First-principles data

crystal & system & theory & remark & result \\
\hline
reaction MoO$_{2}$Br$_{2}$* → MoO$_{2}$Br* + Br* on Si-terminated Mo$_{3}$Si(110) precovered with 3.7 N(CH$_{3}$)$_{2}$ per nm² & periodic surface cell of 1.35 square nanometres & rev-vdW-DF2 & the barrier may be too high, as the path starts above the reactants' lowest state; the layer rearranges into a higher form than its reference, and a lower one may exist; the search may have missed a lower arrangement of the layer & transition-state Mo–Br bond length for the bond being broken 3.39 Å; imaginary frequency of the transition state (magnitude, rigid slab) 31 1/cm; transition-state net Bader charge of the adsorbate -2.46 e; ZPE(TS) − ZPE(reactant state) -0.02 eV \\
reaction MoBr* + H* → Mo* + HBr* on Si-terminated hexagonal MoSi2(10-11) & - & rev-vdW-DF2 & the saddle is mainly another motion than the bond's breaking & transition-state Mo–Br bond length for the bond being broken 4.80 Å; length of the forming Br-H bond in the transition state 1.46 Å; imaginary frequency of the transition state (magnitude, rigid slab) 159 1/cm; transition-state net Bader charge of the adsorbate -0.03 e; ZPE(TS) − ZPE(reactant state) -0.04 eV \\